Cd2Zn [I4/mcm, tetragonal]
functional: PET-OMAD-S (machine-learned potential)
remark: without LO-TO splitting
top zone-centre optical mode: 246 1/cm

KScIrO4 [I4mm]
functional: SevenNet-l3i5 (machine-learned potential)
remark: without LO-TO splitting
top zone-centre optical mode: 682 1/cm